Calculated properties

crystal & space group & system & functional & remark & result \\
\hline
rocksaline MoMgN$_{2}$ & - & Lu$_{\mathrm{Mg}}$, 1 in 8 & rVV10 & - & theoretical widest gap near the Fermi level 0.607 eV; theoretical gap between filled and empty levels 0.000 eV \\
Ti6CuTe2 & P-62m & - & PET-MAD-S 1.6 (machine-learned potential) & without LO-TO splitting & highest zone-center phonon frequency 298 cm⁻¹ \\
Bi$_{4}$CaSrBa$_{2}$Li$_{4}$ & C2/m, No. 12 & - & r²SCAN & - & transverse speed of sound in a polycrystal 2.031 km/s; elastic Debye temperature 213.7 K \\
GeSiC$_{3}$ & Cm, No. 8 & P$_{\mathrm{C}}$ (site 6 of 6), 1 in 18 & GGA-PBEsol & - & substitution energy -0.66 eV \\
VHfO$_{4}$ & C2/m, No. 12 & - & vdW-DF2 & - & largest spin moment on one atom 0.943 μB \\
Cu$_{2}$MgSiSe$_{3}$Te & Cm, No. 8 & - & LC-ωPBE & - & theoretical band gap 6.58 eV \\
Pt$_{2}$CoW & I4/mmm, No. 139 & - & EAM (force field) & - & bulk modulus 240 GPa \\
Mg2Ga2Al3 & C2/m & Si substituting for Ga, 1 in 8 & LDA & doubtful: it includes the strain energy of another functional's geometry & substitution energy 0.21 eV \\
HfZnCuLiS$_{4}$ & P222, No. 16 & - & SevenNet-0 (machine-learned potential) & - & bulk modulus 53 GPa \\
Ge$_{2}$TiSiO$_{8}$ & Pmmm, No. 47 & - & AM05 & doubtful: it includes the strain energy of another functional's geometry & formation energy -2.23 eV per atom \\
Ga$_{2}$InP$_{3}$ & P2, No. 3 & - & GGA-PBEsol & - & theoretical widest gap near the Fermi level 1.119 eV; theoretical gap between filled and empty levels 1.119 eV \\
AlIn$_{2}$As$_{2}$Sb & Cm, No. 8 & - & TPSS & doubtful: the gap is so narrow that the bands may be inverted & hole mass (harmonic mean over directions) 0.055 m_e \\